formula	system	functional	remark	O 1s binding energy (referenced to the vacuum level of the adsorbate-free surface, calibrated to one measured line) [eV]	O 1s core-level shift with respect to the substrate line [eV]	O 1s core-level shift excluding final-state screening, relative to the same line of the substrate [eV]	O 1s core-level shift from the substrate line (final-state part only) [eV]
hydroxylated monoclinic HfO2(-111) slab carrying 2.3 terminal OH groups, 2.3 bridging OH groups and 2.3 H2O molecules per square nanometer of surface	surface O atom (bonded to H and 3 Hf; donating an H bond to O; 1.5 Å below the adsorbate-free surface's top heavy atom) beside reacted acetylacetone (enol) (split into C5H7O2 (on Hf) and H (on O)), coverage 0.76 per nm²	r2SCAN ΔSCF on r2SCAN+rVV10 geometries	its lab check passed, but had no case like this; other products may be lower	536.37	1.63	0.89	0.74